Calculated properties

formula; symmetry; system; theory; remark; result
Lu₂HgS₄; No. 227; gap: HSE06, wavelength: 589, thickness: 500; r2SCAN with independent particles and HSE06's gap, where absorption reaches 1 per μm; -; photon energy at which absorption reaches 1 per μm 1.25 eV
Sr₂CuBi; No. 225; -; HSE06 hybrid DFT; -; calculated band gap 0.28 eV
Ca2Mg(CO3)3; P-3c1; (10-14) surface; r2SCAN meta-GGA; -; surface energy 0.54 J/m2
In₂Al₃As₅; No. 44; -; r2SCANh; -; "calculated least direct gap 1.93 eV; density 4.59 g/cm³"
Cd6InSb4I3; R3; (11-23) surface; r2SCAN+rVV10; may be polar; surface energy 0.46 J/m2
Cs₄Al₂O₄(O₂); No. 12; -; r2SCAN0; -; magnetic moment 0.00 μB/atom
Tl₂Mg₃Te₄; No. 72; -; r2SCAN+rVV10; -; "density 5.50 g/cm³; cohesive energy 2.99 eV/atom"
Nb3GaC; Cmcm; -; r2SCAN meta-GGA; -; formation energy -0.58 eV/atom
Ti₂CoCu; No. 225; -; r2SCAN, quasi-harmonic to first order; -; "mean linear thermal expansion at 300 K by r2SCAN 8.7 10⁻⁶/K; mean linear thermal expansion from 300 to 1000 K by r2SCAN 9.0 10⁻⁶/K; mean Grüneisen parameter at 300 K by r2SCAN 1.34; thermal pressure coefficient at 300 K by r2SCAN 3.78 MPa/K"
CaY3C6; R3c; spin-orbit: if heavy; r2SCAN meta-GGA; -; "logarithmic mean energy of the phonons that couple in r2SCAN, with any correction for spin-orbit coupling 17.7 meV; London penetration depth without defects in r2SCAN, with any correction for spin-orbit coupling 195 nm; coherence length without defects in r2SCAN, with any correction for spin-orbit coupling 3 nm; spread of the superconducting gap over the Fermi surface in r2SCAN, with any correction for spin-orbit coupling 19 %; product of λ and the phonons' mean square energy in r2SCAN, with any correction for spin-orbit coupling 1423 meV²"
MgZr₂H₆; No. 166; -; DFT (PBEsol); -; magnetic moment 0.00 μB/atom
Cs₂BiSb; No. 14; -; r2SCAN+rVV10; -; "shear modulus 4 GPa; Young's modulus 11 GPa"